Formula, Space group, Case, Theory, Result
monoclinic AuPS2, Pm, +1% biaxial strain in the (100) plane, r²SCAN+D4, "energy relative to the unstrained cell 1.702 meV/atom; mean in-plane stress, positive in tension 1.214 GPa"
tetragonal Zr2As (zirconium arsenide), I4/mmm, -2% uniaxial strain along [001], r²SCAN, "density of states within about 0.2 eV of the Fermi level 0.576 states/eV per atom; energy relative to the unstrained cell 5.010 meV/atom; uniaxial stress, positive in tension -4.337 GPa"